Calculated properties

Hf4GeC2S (P-6m2); rMS-RPBEl; density of states within about 0.2 eV of the Fermi energy 0.325 states/eV per atom
Mo2TiS3Se3 (R3); MS-B86bl (remark: doubtful: it includes the strain energy of another functional's geometry); heat of formation -0.64 eV atom⁻¹